When gaseous SiBrCl3 is calculated with PBE0-D3(BJ), the r(Si–Cl) is 2.02 angstrom and the r(Si–Br) is 2.18 angstrom.

We ran ωB97X-D3(BJ) on the transition state of the gas-phase reaction SiCl(CH3)3 + Si(NH2)(OSiH3)3 → Si(CH3)3(NH2) + SiCl(OSiH3)3 (singlet path, step 2 of 2; second reactant: a molecular model of an amino group on oxide; surface modeled: silicon oxynitride) and found that its Si–Cl distance (bond formed in the reaction) is 2.70 angstrom and its Si-Cl Mayer bond order (bond formed by the reaction) is 0.38.

When the transition state for HfCl$_4$ + Si(NH$_2$)(OSiH$_3$)$_3$ → Hf(NH$_2$)Cl$_3$ + SiCl(OSiH$_3$)$_3$ in the gas phase (singlet path; second reactant: a molecular model of an amino group on oxide; surface modeled: silicon oxynitride) is calculated with ωB97X-D3(BJ) (remark: another of the model's groups binds in the highest saddle, which may lie too low), the distance between the Si and Cl atoms of the bond being made is 2.23 angstrom and the forming-bond Si-Cl Mayer BO is 0.77.

We ran ωB97X-D3(BJ) on the reactant complex of the gas-phase reaction HfCp2Cl2 + SiH(OSiH3)3 → HfHCp2Cl + SiCl(OSiH3)3 (singlet; second reactant: a molecular model of a hydride; surface modeled: silica) and found that its Si–Cl distance (bond formed in the reaction) is 3.47 angstrom and its Si-Cl Mayer bond order (bond formed by the reaction) is 0.04.

We ran ωB97X-D3(BJ) on the transition state of the gas-phase ligand exchange MoOCl4 + SiH3N(CH3)2 → MoO(N(CH3)2)Cl3 + SiH3Cl (on the singlet surface) and found that its distance between the Si and Cl atoms of the bond being made is 2.27 angstrom and its forming-bond Si-Cl Mayer BO is 0.72.

When gaseous SiCl(NH2)3 (name: triaminochlorosilane) is calculated with ωB97X-D3(BJ), the distance between Si and Cl is 2.073 angstrom, the Si–N distance (center to ligand) is 1.699 angstrom, the smallest chlorine–silicon–nitrogen angle is 103 °, the largest angle subtended at Si by Cl and N is 118 °, the smallest nitrogen–silicon–nitrogen angle is 106 ° and the θ$_{max}$(N–Si–N) is 123 °.

We ran PBE0-D3(BJ) on gaseous SiCl2(NMe2)2 and found that its d_Si-Cl (central atom-ligand bond) is 2.062 angstrom, its d_Si-N (central atom-ligand bond) is 1.693 angstrom, its intrinsic atomic orbital (IAO) charge of the central Si atom is 1.32 e and its QTAIM atomic charge q(Si) at the central atom is 3.06 e.

When the reactant complex of the gas-phase ligand exchange SnCl4 + SiH3N(CH3)2 → Sn(N(CH3)2)Cl3 + SiH3Cl (singlet) is calculated with ωB97X-D3(BJ), the Si–Cl distance (bond formed in the reaction) is 3.20 angstrom and the Si-Cl Mayer bond order (bond formed by the reaction) is 0.06.

We ran ωB97X-D3(BJ) on gaseous SiCl2(NMe3)⁺ (doublet, cation of: dichloro(trimethylamine)silicon) and found that its Si–Cl distance (center to ligand) is 2.010 angstrom, its distance between Si and N is 1.894 angstrom, its angle between two Si–Cl bonds is 113 ° and its Cl–Si–N angle is 106 °.

When the TS of the ligand exchange RhCl(PF3)2(g) + Si2H6(g) → RhH(PF3)2(g) + SiH3SiH2Cl(g) (singlet PES) is calculated with ωB97X-D3(BJ), the distance between the Si and Cl atoms of the bond being made is 2.29 angstrom and the forming-bond Si-Cl Mayer BO is 0.67.

We ran ωB97X-D3(BJ) on gaseous SiCl(NH3) (name: amminechlorosilicon) and found that its distance between Si and Cl is 2.149 angstrom, its distance between Si and N is 2.064 angstrom and its Cl–Si–N angle is 88 °.

When the gas-phase reaction SiCl(CH3)3 + C6H5OH → Si(CH3)3(OC6H5) + HCl (second reactant: a molecular model of a phenolic hydroxyl; surface modeled: an oxidised carbon mask, or a resist) is calculated with ωB97X-D3(BJ), the length of the reacting Si–Cl bond in the first reactant is 2.08 angstrom, the Mayer bond order (MBO) of the reactive Si–Cl bond in the first reactant is 1.09, the Hirshfeld partial charge on the Si atom of the first reactant is 0.39 e, the H–O bond length (reacting bond, second reactant) is 0.96 angstrom and the Mayer bond order of the reacting H-O bond in the second reactant is 0.96.

We ran B3LYP-D4/C-PCM on the intermediate in the aqueous cleavage of the Si-Cl bond of Si(OSiH3)2(OH)-Cl (a cluster model of SiO2 with leftover Cl) by HF (3 further explicit waters, etchant at 1 mol/L, associative path; at this point: adduct) and found that its d(Si–Cl) for the bond to the leaving group is 2.368 angstrom, its Si–F bond distance (new bond) is 1.723 angstrom and its angle of the new bond relative to the bond to the leaving group is 176 °.

We ran ωB97X-D3(BJ) on the gas-phase oxidative addition IrCp(CO) + SiH2Cl2 → Ir(SiH2Cl)CpCl(CO) and found that its interatomic distance of the former Si–Cl bond in the product is 2.94 angstrom, its Si–Cl Mayer bond order in the product (broken bond) is 0.12, its r_Ir–Si (new bond, product geometry) is 2.33 angstrom, its Ir-Si Mayer BO (bond formed, product) is 0.86, its r_Ir–Cl (new bond, product geometry) is 2.35 angstrom and its Ir-Cl Mayer BO (bond formed, product) is 0.76.

When gaseous SiCl2(NH2Me) is calculated with PBE0-D3(BJ), the d_Si-Cl (central atom-ligand bond) is 2.150 angstrom, the d_Si-N (central atom-ligand bond) is 2.017 angstrom, the intrinsic atomic orbital (IAO) charge of the central Si atom is 0.49 e and the QTAIM atomic charge q(Si) at the central atom is 1.52 e.

When an intermediate of the gas-phase reaction SiCl(CH3)3 + Si(CH3)(OSiH3)3 → Si(CH3)4 + SiCl(OSiH3)3 (singlet, whose only reacting bonds are the old Si-C and the new Si-C; second reactant: a molecular model of a methyl; surface modeled: a low-k organosilicate) is calculated with ωB97X-D3(BJ), the length of the Si–Cl bond that is cleaved in the reaction is 3.42 angstrom, the Mayer bond order of the Si–Cl bond broken in the reaction is 0.06, the length of the Si–C bond that is cleaved in the reaction is 1.92 angstrom, the Mayer bond order of the Si–C bond broken in the reaction is 0.89, the Si–C distance (bond formed in the reaction) is 1.98 angstrom and the Si-C Mayer bond order (bond formed by the reaction) is 0.81.

We ran ωB97X-D3(BJ) on the transition state of the gas-phase reaction HfCpCl3 + Si(CH3)(OSiH3)3 → Hf(CH3)CpCl2 + SiCl(OSiH3)3 (singlet path; second reactant: a molecular model of a methyl; surface modeled: a low-k organosilicate) (remark: another of the model's groups binds in the highest saddle, which may lie too low) and found that its distance between the Si and Cl atoms of the bond being made is 2.07 angstrom and its forming-bond Si-Cl Mayer BO is 1.04.

When the gas-phase protolysis SiCl(CH3)3 + HCOOH → Si(CH3)3(OCHO) + HCl is calculated with ωB97X-D3(BJ), the length of the reacting Si–Cl bond in the first reactant is 2.08 angstrom, the Mayer bond order (MBO) of the reactive Si–Cl bond in the first reactant is 1.09, the Hirshfeld partial charge on the Si atom of the first reactant is 0.39 e, the H–O bond length (reacting bond, second reactant) is 0.97 angstrom and the Mayer bond order of the reacting H-O bond in the second reactant is 0.95.

We ran B3LYP-D4/C-PCM on the second transition state in the aqueous cleavage of the Si-Cl bond of SiH(SiH3)2-Cl (a cluster model of silicon after a halogen's etch) by water (helped by HF) (3 further explicit waters, etchant at 1 mol/L, associative path; at this point: Si-Cl breaks and 3 H transfers) and found that its d(Si–Cl) for the bond to the leaving group is 2.774 angstrom and its imag. freq. (abs. value) is 468 cm-1.

We ran ωB97X-D3(BJ) on an intermediate of the gas-phase oxidative addition CuCl + SiH2Cl2 → Cu(SiH2Cl)Cl2 (singlet, with both the old and the new bonds, off the path) and found that its length of the Si–Cl bond that is cleaved in the reaction is 2.11 angstrom, its Mayer bond order of the Si–Cl bond broken in the reaction is 0.92, its Cu–Si distance (bond formed in the reaction) is 2.87 angstrom, its Cu-Si Mayer bond order (bond formed by the reaction) is 0.11, its Cu–Cl distance (bond formed in the reaction) is 2.21 angstrom and its Cu-Cl Mayer bond order (bond formed by the reaction) is 0.50.

When the gas-phase oxidative addition Ru(tmm)(CO)2 + SiH2Cl2 → Ru(SiH2Cl)(tmm)Cl(CO)2 (tmm: trimethylenemethane) is calculated with ωB97X-D3(BJ), the interatomic distance of the former Si–Cl bond in the product is 4.58 angstrom, the Si–Cl Mayer bond order in the product (broken bond) is 0.00, the r_Ru–Si (new bond, product geometry) is 2.39 angstrom, the Ru-Si Mayer BO (bond formed, product) is 0.82, the r_Ru–Cl (new bond, product geometry) is 2.40 angstrom and the Ru-Cl Mayer BO (bond formed, product) is 0.92.

We ran PBE0-D3(BJ) on gaseous SiCl2(NH2)2 and found that its d_Si-Cl (central atom-ligand bond) is 2.057 angstrom, its d_Si-N (central atom-ligand bond) is 1.689 angstrom, its intrinsic atomic orbital (IAO) charge of the central Si atom is 1.37 e and its QTAIM atomic charge q(Si) at the central atom is 3.08 e.

When the first transition state in the aqueous cleavage of the Si-Cl bond of SiCl3-Cl by HF2⁻ (3 further explicit waters, etchant at 1 mol/L, associative path; at this point: Si-F forms) is calculated with B3LYP-D4/C-PCM, the d(Si–Cl) for the bond to the leaving group is 2.102 angstrom, the imag. freq. (abs. value) is 163 cm-1, the internuclear distance of the nascent Si–F bond is 2.402 angstrom and the angle between the forming bond and the leaving-group bond is 180 °.

We ran B3LYP-D4/C-PCM on SiCl(OH)$_2$-Cl(aq) (initial state, bond at the dash not yet attacked) and found that its d(Si–Cl) for the bond to the leaving group is 2.059 angstrom.

We ran ωB97X-D3(BJ) on the pre-reaction complex of the gas-phase reaction SiCl(CH$_3$)$_3$ + Si(OOH)(OSiH$_3$)$_3$ → Si(CH$_3$)$_3$(OOSi(OSiH$_3$)$_3$) + HCl (singlet; second reactant: a molecular model of a hydroperoxide; surface modeled: silica) and found that its length of the Si–Cl bond that is cleaved in the reaction is 2.10 angstrom, its Mayer bond order of the Si–Cl bond broken in the reaction is 0.97, its length of the H–O bond that is cleaved in the reaction is 0.98 angstrom, its Mayer bond order of the H–O bond broken in the reaction is 0.93, its Si–O distance (bond formed in the reaction) is 4.40 angstrom and its Si-O Mayer bond order (bond formed by the reaction) is 0.00.